Simulation summary

Task: estimate the a mean-field microkinetic model on rev-vdW-DF2 (worse than guessing on published processes) result for thermal ALD of iridium on the Ir(111) surface from sequential doses of (methylcyclopentadienyl)(1,3-cyclohexadiene)iridium(I) and HCHO (doses: 10 Pa for 2 s then 100 Pa for 10 s, with 5 s purges, chd: 1,3-cyclohexadiene) (remark: this model missed its lab check; the model has no sink for the precursor's carbon, so any that stays limits growth; no growth of Ir, with solid C favoured; that may be false, as this functional puts deposition too far uphill).
Answer: net areal density of Ir atoms added per cycle at 100 °C 0.00 atoms/nm², net areal density of Ir atoms added per cycle at 300 °C 0.00 atoms/nm² and net areal density of Ir atoms added per cycle at 400 °C 0.00 atoms/nm²